First-principles data

Within r2SCAN with semicore states, an O atom (bonded to 2 In, 1 Ga and 1 Zn at 1.91 to 2.35 Å) in amorphous InGaZnO4 of low density (5.24 g/cm³) (defect-free, quenched sample 2) (remark: such values missed their lab check; a learned potential made the glass) is found to have a quadrupole coupling C_Q of ¹⁷O of 3.64 MHz.